With PBEsol + non-self-consistent spin-orbit coupling on rescaled r2SCAN geometries, we obtain for a freestanding 0.69 nm thick membrane with (100) surface orientation, made of tetragonal NbAs (space group I41md) (4 atomic planes, ordered array of 2.4 O adatoms per nm² on the upper surface, at 300 K, current flow in the [010] direction) (remark: not checked against measurements; a slightly lower magnetic state may exist; for the clean film: a slightly lower magnetic state may exist) a ratio to the clean film's ballistic conductance (along the same crystal direction) of 0.680.

Calculations on a freestanding 1.12 nm thick membrane with (101) surface orientation, made of tetragonal CuAl2 (space group I4/mcm) (conduction along [1-1-1] at 300 K, slab of 18 atomic layers cleaved to leave Al 0.34 Å above the underlying Cu plane on each face, ordered array of 4.3 O adatoms per nm² on the upper face) with r2SCAN (remark: not checked against measurements; for the clean film: partly reconstructed from the ideal cut) yield a ratio to the clean film's ballistic conductance (along the same crystal direction) of 0.854.